formula, system, method, remark, hafnium 4f7/2 core-electron binding energy shift (ΔCEBE) from the same level in the substrate [eV], "Hf 4f7/2 XPS shift due to initial-state effects, measured from the substrate's own peak [eV]", final-state term of ΔEB(Hf 4f7/2) relative to the substrate peak [eV]
bare monoclinic HfO2(001), "surface Hf atom (bonded to 4 O, and to 2 Cl of the adsorbate; 0.8 Å below the adsorbate-free surface's top heavy atom) beside reacted TaCl5 (split into Cl4Ta (on Hf and O) and Cl (on Hf)), coverage 0.95 per nm²", r2SCAN ΔSCF on r2SCAN+rVV10 geometries, "its lab check passed, but had no case like this; the surface is metastable, as it has a lower form; other products may be lower; less sure for a transition metal in a compound", 0.24, 0.18, 0.06